Compound, Symmetry, Functional, Mean Bader charge (Y) [e], Mean Bader charge (Au) [e], Mean Bader charge (Ga) [e]
GaAuY, P63/mmc, r2SCAN, 1.77, -1.59, -0.18